DFT results

- Ir3Sr5O12 (P-62m), ruthenium atom occupying an iridium lattice site, site fraction 1/6: r²SCAN spin polarization around the Fermi energy -8.38 %, net spin magnetic moment per cell 0.272 μ_B, maximum local spin moment 1.205 μ_B
- NiPt3Co2(0001) surface (P-3m1), 12.9 Å thick: r²SCAN (remark: doubtful) spin polarization around the Fermi energy -60.39 %
- 6R-TaSe2, chromium atom occupying a tantalum lattice site (site 1 of 2), site fraction 1/8: r²SCAN+rVV10 spin polarization around the Fermi energy -1.40 %, net spin magnetic moment per cell 2.467 μ_B, maximum local spin moment 2.951 μ_B
- Sn2TiIn3O6 (C2/m): GGA-PBEsol (remark: doubtful) spin polarization around the Fermi energy -0.86 %
- Heusler Co2MnGa (Fm-3m), Re substituting for Ga, 12.5% Re: DFT-LDA (remark: doubtful: the average over energy may be far from the value at the Fermi level itself, and can even change the other way) spin polarization around the Fermi energy 45.49 %
- MoTa2ZrS8 (Pmm2), neutral sulfur vacancy (next to 2 Mo and 1 Ta), 24-site supercell: r²SCAN+rVV10 spin polarization around the Fermi energy 9.56 %, maximum local spin moment 0.381 μ_B
- ZnCu2PdY4, thin film exposing the (11-20) face, t_film ≈ 7 Å, surface ∥ parent {110}_cubic, outermost Cu → Li: GGA-PBEsol spin polarization around the Fermi energy 12.91 %, maximum local spin moment 0.086 μ_B
- Ga2Zn2Eu (P4/nmm): r²SCAN spin polarization around the Fermi energy 73.34 %, maximum local spin moment 6.819 μ_B
- Ni3Mo4 (Cmmm), iron atom occupying a molybdenum lattice site (15-fold site), site fraction 1/16: v2-sregTM spin polarization around the Fermi energy -5.99 %, net spin magnetic moment per cell 5.222 μ_B, maximum local spin moment 2.604 μ_B
- Co2TiSe3 (P21/m), two-dimensional crystal, 1-layer: r²SCAN spin polarization around the Fermi energy -73.73 %, maximum local spin moment 1.891 μ_B
- MgVF6 (R-3), O substituting for F, 1 in 24: r²SCAN (remark: doubtful) spin polarization around the Fermi energy 72.69 %
- NiRh2Ge(110) surface (Fm-3m), 4.2 Å thick: SOGGA (remark: doubtful) spin polarization around the Fermi energy -54.73 %